First-principles data

Within DFT (PBEsol), polar orthorhombic ZrO2 (space group Pca2_1) with 6.25% of the cations replaced by Ge and 6.25% by Ti (stress-free, one quasi-random Zr28Ge2Ti2O64 cell, uniform polarization reversal through the tetragonal structure) (remark: the same calculation in r2SCAN+rVV10 missed its lab check; the polar phase is strongly distorted; real films switch at far lower fields) is found to have an intrinsic coercive field from the path's steepest slope (forward) of 9.4 MV/cm and an intrinsic coercive field from the path's steepest slope (backward) of 5.7 MV/cm.
polar orthorhombic Hf0.5Zr0.5O2 with Sn substituting for 6.25% of the cations ((001) film at -2% biaxial strain, one quasi-random Hf15Zr15Sn2O64 cell, uniform polarization reversal with the polar and spacer layers swapping roles) was studied in DFT (PBEsol) (remark: the same calculation in r2SCAN+rVV10 missed its lab check; real films switch at far lower fields), where its intrinsic coercive field from the path's steepest slope (forward) equals 15.3 MV/cm and its intrinsic coercive field from the path's steepest slope (backward) equals 15.2 MV/cm.